DFT results

GGA-PBEsol predicts that tetragonal ordered CdSe0.25Te0.75 (P4/mmm, #123) has a formation energy of -0.30 eV/atom.